Task: estimate the RPA@r²SCAN result for hexagonal AlIn$_3$ (P6$_3$/mmc) (remark: doubtful: it includes the strain energy of another functional's geometry).
Answer: E$_{form}$ 0.13 eV atom⁻¹

Q: What does HSE06 give for trigonal In$_2$S (indium(I) sulfide) (P$\bar{3}$m1) (remark: doubtful: it includes the strain energy of another functional's geometry)?
A: The E$_{form}$ is -0.28 eV atom⁻¹.

Q: What does MS-PBEl give for tetragonal Ag$_2$ZnGeTe$_4$ (I$\bar{4}$2m) (remark: doubtful: it includes the strain energy of another functional's geometry)?
A: The E$_{form}$ is -0.15 eV atom⁻¹.

Q: What does PBEsol give for monoclinic NaAsH$_2$ (Cm)?
A: The E$_{form}$ is -0.11 eV atom⁻¹.

Task: estimate the PET-OMAD-S (machine-learned potential) result for orthorhombic Sc$_3$GaN$_4$ (Cmmm).
Answer: E$_{form}$ -1.58 eV atom⁻¹

Q: What does r2SCAN give for Sn3SeTe2 (C2/c)?
A: The E$_{form}$ is -0.30 eV atom⁻¹.

Task: estimate the MS2 result for BaAuGa2Si (I4mm).
Answer: E$_{form}$ -0.47 eV atom⁻¹

Task: estimate the PBEsol result for Pt4Pd6LiCu (I4/mmm).
Answer: E$_{form}$ -0.10 eV atom⁻¹

Task: estimate the rev-vdW-DF2 result for TiWAl (P63/mmc) (remark: doubtful: it includes the strain energy of another functional's geometry).
Answer: E$_{form}$ -0.19 eV atom⁻¹

Q: What does LAK give for tetragonal Ti$_2$V$_2$Pt (I4/mmm)?
A: The E$_{form}$ is -0.48 eV atom⁻¹.

Task: estimate the optB88-vdW result for triclinic CuAgB$_2$Se$_4$ (P$\bar{1}$) (remark: doubtful: it includes the strain energy of another functional's geometry).
Answer: E$_{form}$ -0.07 eV atom⁻¹

Q: What does LDA give for triclinic WAlS$_3$O (P$\bar{1}$) (remark: doubtful: it includes the strain energy of another functional's geometry)?
A: The E$_{form}$ is -1.05 eV atom⁻¹.